Computed values

| Formula | Symmetry | Case | Theory | Remark | Result |
|---|---|---|---|---|---|
| monoclinic hafnia | - | F_i-Ti_Hf associate, charge -2, spin 1/2, about C1 symmetry, nucleus: Hf with 7 O at 2.02 to 2.27 Å, 3.34 Å from the atom with the most spin | r2SCAN on HSE06 geometries | - | integrated spin magnetization in the atom's Voronoi volume 0.002 electrons |
| gas-phase reaction Ir(cod)Cp + N2H4 → Ir(NH2NH)(cod) + CpH | - | cod: 1,5-cyclooctadiene | transition-state theory with Eckart tunneling on PW6B95-D3(BJ)//ωB97X-D3(BJ) | the same calculation in ωB97M-V missed its lab check on rates | log10 k_HPL at 100 °C (k in cm³/molecule/s) -34.0; log10 k_HPL at 200 °C (k in cm³/molecule/s) -29.9; log10 k_HPL at 300 °C (k in cm³/molecule/s) -27.3; log10 k_HPL at 400 °C (k in cm³/molecule/s) -25.4 |
| unsupported 6-cation-layer (001) slab cleaved from ferroelectric o-ZrO2 (Pca21) | - | P ∥ c, 1×2 supercell of area 53 Å², 2 OH⁻/H⁺ adsorbate pairs on the +/− polar faces, 2 Ga on Zr sites plus 1 V_O, dopants in the first cation layer at the − face | r2SCAN+rVV10 | not checked against measurements | energy of solution per Ga ion, β-Ga2O3 taken up, monoclinic ZrO2 given off 0.023 eV per Ga |
| diamond cubic silicon | - | Zn_Si-Te_Si associate, charge +1, spin 1/2, about Cs symmetry, nucleus: Te with 3 Si at 2.58 to 2.59 Å and 1 Zn at 2.69 Å, part of the defect, 3.94 Å from the atom with the most spin | r2SCAN on HSE06 geometries | probably depends on the cell's size | integrated spin magnetization in the atom's Voronoi volume 0.004 electrons |
| NbBr5 adsorbed on a silicon-terminated NbSi2(10-12) slab precovered with 5.2 iodine atoms per nm² | - | A = 1.53 nm² | r2SCAN+rVV10//rev-vdW-DF2 | the same calculation in rev-vdW-DF2 missed its lab check on clean surfaces; an adsorbed state may be short-lived | ΔE_ads (negative for stable adsorption) -1.00 eV |
| non-crystalline Ga-Zn oxide of metal composition Ga:Zn = 1:2 | - | Zn atom (neighbours O at 1.94, 2.02 and 2.04 Å; nearest metal Zn at 2.61 Å; 2.03 Å from the defect) with the most spin in its sphere at an O vacancy holding one H (charge 0; as H on metal; the missing O was bonded to 1 Ga and 3 Zn; nearest metals Ga at 2.0 Å, Zn at 2.0 Å, Zn at 2.3 Å, Zn at 2.4 Å and Ga at 3.6 Å) | DFT-r2SCAN | a learned potential made the glass; this form is never the stable one in HSE06 | s-projected atomic spin population (PAW sphere) 0.084 electrons; l = 1 projected spin population in the atom's PAW augmentation sphere 0.073 electrons; local d spin magnetization in the PAW sphere 0.001 electrons |
| tungsten | Pm-3n, No. 223 | interstitial nickel diffusion | optB86b-vdW on r2SCAN geometries | not checked against measurements | formation energy of the highest transition state for Ni migration, referenced to bulk Ni 5.17 eV |
| vanadium aluminum carbide | P6_3/mmc, No. 194 | chromium diffusing by the vacancy mechanism, substitutional on the Al site, paired with V_Al | DFT-r2SCAN | not checked against measurements | binding energy of the solute–vacancy pair (positive values mean binding) -0.03 eV |
| HCOOH adsorbate on a clean bixbyite In2O3(111) slab | - | coverage 0.56 per nm², reacted: split into CHO2 (on In) and H (on O), 1 O-H bond opened | rev-vdW-DF2//r2SCAN+rVV10 | other products may be lower | E_ads for reactive adsorption from the gas phase (negative if exothermic) -2.26 eV |
| bare amorphous Al2O3 | - | surface O atom (bonded to 2 Al; 3.7 Å below the adsorbate-free surface's top heavy atom) beside reacted EtOH (split into C2H5O (on Al) and H (on O)), coverage 0.90 per nm² | r2SCAN ΔSCF on r2SCAN+rVV10 geometries | one small patch, and a learned potential made the glass; other products may be lower | O 1s binding energy (referenced to the vacuum level of the adsorbate-free surface, calibrated to one measured line) 535.53 eV; oxygen 1s core-electron binding energy shift (ΔCEBE) from the same level in the substrate -1.34 eV; initial-state contribution to the substrate-referenced oxygen 1s binding-energy shift -1.28 eV; O 1s XPS shift due to final-state effects, measured from the substrate's own peak -0.06 eV |
| one Hf atom on unsupported monolayer h-BN with a hole formed by removing one N and its three neighbours, its 6 rim atoms replaced with O | - | - | HSE06+rVV10 on r2SCAN+rVV10 geometries | the same calculation in r2SCAN+rVV10 missed its lab check | depth of the deepest binding site below the free-atom energy (positive if bound) 1.14 eV; energy of the transition state for crossing the sheet, with the free atom as zero -0.66 eV; most favorable site energy, adatom on the perfect sheet as reference -0.36 eV; energy change from an adatom on the pristine sheet to the transition state for crossing the sheet 0.12 eV |
| zircon (ZrSiO4) | - | P_Si-P_Si associate, charge +1, spin 1/2, about Cs symmetry, nucleus: P with 4 O at 1.53 to 1.55 Å, part of the defect, 3.02 Å from the atom with the most spin | DFT-HSE06 | this charge is never the stable one; the isotropic part lacks core polarization | isotropic ³¹P hyperfine coupling constant 0.46 MHz; dipolar ³¹P hyperfine coupling T (A∥ = A_iso + 2T) 0.84 MHz |
| ZrO2:(La,Cl) in the polar Pca2₁ phase, 6.25% cation-site La and 3.12% anion-site Cl | - | zero stress, single Zr30La2O62Cl2 SQS, single domain, axis 1 ∥ long axis, axis 3 ∥ P (fluorite reference) | DFT-PBEsol | not checked against measurements | second-order elastic constant C11 323 GPa; second-order elastic constant C22 331 GPa; second-order elastic constant C33 318 GPa; second-order elastic constant C23 110 GPa; second-order elastic constant C13 94 GPa; second-order elastic constant C12 132 GPa |
| solid La(thd)3(C7H10N2) (C7H10N2 has SMILES CN(C)c1ccncc1) | - | hypothetical molecular crystal, packing as in the Sm analogue, space group P21, 2 formula units per primitive cell | PBE0-D4//rev-vdW-DF2 | the same calculation in rev-vdW-DF2 missed its lab check on differences between like compounds | sublimation energy at 0 K without ZPE 181.8 kJ/mol; molar enthalpy of sublimation at T = 298 K, taken as the electronic sublimation energy minus 2RT 176.8 kJ/mol; D4 dispersion contribution to the static sublimation energy 229.9 kJ/mol |
| PtAl2 | Fm-3m | Y on Pt's site, rich limits set by the pure elements or spontaneous vacancies, ignoring other compounds | RPBE on r2SCAN geometries | not checked against measurements | dissolution energy of Y from bulk Y (Pt-rich) 3.29 eV; dissolution energy of Y from bulk Y (Al-rich) 0.65 eV |
| h-BN | P63/mmc | B on N's site next to N on B's site, at the measured lattice, charge -1, spin 1/2, about C1 symmetry, nucleus: B with 3 N at 1.38 to 1.45 Å, 2.49 Å from the atom with the most spin | DD-PBE0 on HSE06 geometries | this charge is never the stable one | ¹¹B isotropic HFCC 2.32 MHz; ¹¹B anisotropic hyperfine constant b (A∥ = a + 2b) 2.40 MHz; ¹¹B quadrupolar coupling constant C_Q 3.63 MHz; integrated spin magnetization in the atom's Voronoi volume 0.035 electrons |
| β-Ga2O3 (C2/m) with Pb on 4.17% of the Ga sites (1.6×10²¹ cm⁻³) | - | periodic array of neutral dopants, site beside 6 O, at the undoped r2SCAN lattice, site symmetry m, no spin-orbit coupling | LAK on r2SCAN geometries | not checked against measurements; another form is close in energy, and other methods may prefer it | theoretical mean energy of the majority-spin Pb s level in the gap relative to the VBM 2.29 eV; theoretical bottom of the Pb s in-gap level in the majority-spin channel, referenced to the valence band maximum 2.05 eV; theoretical top of the majority-spin-channel Pb s defect band in the gap, referenced to the VBM 2.37 eV; filling of the majority-spin Pb s level in the gap 100 %; share on Pb of the majority-spin Pb s level in the gap 38 % |
| Ta(NMe2)5 adsorbed on Ge(100)-(2×1), with one OH and one H on each dimer, and every OH on the same side of the row | - | 0.78 intact molecules per nm² | r2SCAN+rVV10 | at best metastable, as a reacted form is lower in r2SCAN+rVV10 | minimum Ta-O distance between adsorbate Ta and surface O 2.42 Å; closest H···N hydrogen-bonding contact, surface O-H as donor 1.86 Å; maximum adsorption-induced Ta–N bond length change 0.151 Å; maximum adsorption-induced C–N bond length change 0.013 Å |
| SiCN etching by aqueous OH⁻ plus N(CH3)4⁺ (cluster Si(CH3)(NH2)2-NHSiH3, Si-N bond broken) | - | associative mechanism, 3 additional explicit waters, preformed etchant complex at 1 mol/L | r2SCAN-D4/SMD//B3LYP-D4 | this method missed its lab check | Gibbs energy change ΔG for forming the prereaction complex from the separated reactants at 25 °C 21.4 kJ/mol; free energy of the Si–O bond-forming transition state TS1 relative to the isolated reactants at 25 °C 69.8 kJ/mol; ΔG of the adduct intermediate with respect to the separate reactants at 25 °C 42.4 kJ/mol; ΔG‡ of the second TS (Si–N scission with H transfer, 25 °C) measured from the separated reactants 58.5 kJ/mol; G_rel of the product complex (25 °C, reference: infinitely separated reactants) -23.5 kJ/mol |
| titanium | P6_3/mmc, No. 194 | iron diffusing by the vacancy mechanism, substitutional on the Ti site, paired with V_Ti | optB86b-vdW on r2SCAN geometries | not checked against measurements; a lower path may be missing | E_m in the (001) plane 0.60 eV; highest transition-state energy among the impurity hops, referenced to the ground-state impurity–vacancy complex 0.60 eV |
| Si-doped BP (F-43m, 3.12% of B sites substituted, 1.3×10²¹ cm⁻³) | - | neutral dopants in a periodic supercell, undoped r2SCAN lattice parameters, without SOC | TASK on r2SCAN geometries | not checked against measurements | free electrons per dopant 1 |
| a-SiCN:H (21 at.% H, Si46N32C26H28) | - | reaction Si-H + HBr → Si-Br + H2 of one molecule with one Si-H bond, at one 1.49 Å bond picked for a low product, with the attacked Si bonded to 1 H, 2 N and 1 C, and the leaving H to 1 Si, in the product | r2SCAN+rVV10 | the glass is a bond-switching model | Bader effective charge of the Si being attacked 2.87 e; atoms-in-molecules (AIM) net charge of the molecule's bromine -0.71 e |
| trimolybdenum silicide | Pm-3n, No. 223 | self-supporting film (orientation (100), thickness 1.16 nm), 9-layer slab, Mo/Si-terminated on both sides, transport along the lower-conductivity in-plane <100> direction at 300 K | RPBE on rescaled r2SCAN geometries | not checked against measurements | width-normalised Sharvin conductance G_Sh/W 10.5 G₀/nm; ballistic electrical conductance divided by cross-section area 0.696 ×10¹⁵ S/m²; ballistic G/A as a fraction of the bulk value 0.866; CRTA conductivity divided by the bulk value at identical τ 0.597 |
| GB diffusion of O in bcc Nb (along the Σ5(310)[001] STGB) | - | - | DFT-PBEsol | the same calculation in r2SCAN missed its lab check | activation energy for migration of interstitial O along [001] 0.42 eV; activation energy for migration of interstitial O along [1-30] 0.42 eV |
| zinc-blende Si0.5Ge0.5 | - | V_Si-Sn_Ge associate, an ordered alloy, charge +1, spin 1/2, about Cs symmetry, nucleus: Sn with 3 Si at 2.68 to 2.71 Å, part of the defect, 3.21 Å from the atom with the most spin | PBEsol on HSE06 geometries | sensitive to the k-mesh | integrated spin magnetization in the atom's Voronoi volume 0.011 electrons |
| monoclinic ZrO2 | P21/c | Sc on Zr's site next to a vacancy of O, in its lowest form at each charge | DFT-HSE06 | not checked against measurements | change in defect formation energy at -1.5% volumetric strain under hydrostatic deformation, charge state -1, Fermi level at the VBM -16 meV; change in defect formation energy at +1.5% volumetric strain under hydrostatic deformation, charge state -1, Fermi level at the VBM 19 meV; E_form(ε_biax = -2%) − E_form(ε_biax = 0), (001) plane, q = -1, E_F = E_V 87 meV; E_form(ε_biax = +2%) − E_form(ε_biax = 0), (001) plane, q = -1, E_F = E_V -100 meV; strain-induced shift in formation energy for charge state q = -1 with E_F at the valence band maximum, uniaxial stress along [100], ε = -1% 39 meV; strain-induced shift in formation energy for charge state q = -1 with E_F at the valence band maximum, uniaxial stress along [100], ε = +1% -42 meV |
| hafnon (hafnium silicate) | - | Ti_Hf-F_O associate, q = 0, point group Cs | DFT-r2SCAN | - | length of the defect's F-Si bond 1.645 Å; net spin magnetic moment 1 μ_B |
| interstitial H near the interface of Hf0.5Zr0.5O2/SiO2 on Si(001) | - | interface 2, first SiO2/Hf0.5Zr0.5O2 contact, site 1.7 Å inside a-SiO2, coordinated by 1 O at q = +1, by 2 Hf at q = -1 | DFT-r2SCAN | one site in one model; shallow levels aren't counted; its depth differs with its charge | stable charge state q for E_F = E_V (Si) 1 e; q(E_F = E_C), Si -1 e |
| (101)-oriented alpha-cristobalite SiO2 with 4.9 Q3 Si-OH surface sites per nm² | - | band of the Si-O stretch of OH bonded to Hf and Si (one mode per cell) at the reacting site after the step O-HfI3* + H → O-HfI2* + HI (earlier: HfI4 binds at O-H and loses I as HI), simulation cell of 1.6 nm² | r2SCAN+rVV10 | the product may have lower forms | bond length averaged over the stretching bonds 1.682 Å; longitudinal interatomic force constant (Cartesian IFC) of the bond 17.7 eV/Å² |
| the reaction Rh(CH2CHCH2)(CO)2* → Rh(CH2CHCH)(CO)2* + H* on Rh(111) precovered with 6.0 NH per nm² | - | 1.01 nm² cell | optB88-vdW//rev-vdW-DF2 | the same calculation in rev-vdW-DF2 missed its lab check on clean surfaces' barriers; the layer rearranges into a higher form than its reference, and a lower one may exist | activation barrier relative to the adsorbed reactant 1.00 eV; transition-state energy referenced to the vapour-phase reactant -1.39 eV; transition-state energy relative to that on the clean surface, both referenced to the gas phase 0.97 eV |
| gas-phase protolysis Rh(EtCp)(chd) + HBr → Rh(chd)Br + EtCpH | - | EtCpH: 1-ethylcyclopentadiene, chd: 1,3-cyclohexadiene | ωB97M-V//ωB97X-D3(BJ) | this method missed its lab check on transition metals' reaction enthalpies | enthalpy of reaction at 298 K 73.4 kJ/mol; Δ_rG(100 °C, 1 bar) 53.7 kJ/mol; Δ_rG(200 °C, 1 bar) 48.7 kJ/mol; Δ_rG(300 °C, 1 bar) 43.9 kJ/mol; Δ_rG(400 °C, 1 bar) 39.3 kJ/mol |
| cubic Y2O3 | Ia-3 | Si on Y's site next to Si on Y's site, charge +1, spin 1/2, on the Y site with 6 O at a mean 2.28 Å and the Y site with 6 O at a mean 2.28 Å, about C1 symmetry, nucleus: Si with 4 O at 1.66 to 1.69 Å, part of the defect, 3.78 Å from the atom with the most spin | PBEsol on HSE06 geometries | this charge is never the stable one; the isotropic part lacks core polarization | isotropic ²⁹Si hyperfine parameter A_iso -27.9 MHz; b(²⁹Si) (A∥ = a + 2b) -0.60 MHz |